DFT (r2SCAN) gives orthorhombic LaCo₅Ge₃ [Cmcm] a chroma C* of 5, a lightness L* of 77, a redness a* of 0.00, a yellowness b* of 5, a least plasma energy over polarisations of 1.21 eV and a ratio of the second-greatest to the greatest of the three principal plasma energies of 0.93.

DFT (r2SCAN) gives hexagonal MnBe₂ [P6₃/mmc] a chroma C* of 2, a lightness L* of 77, a redness a* of 1, a yellowness b* of 2, a least plasma energy over polarisations of 1.50 eV and a ratio of the second-greatest to the greatest of the three principal plasma energies of 0.73.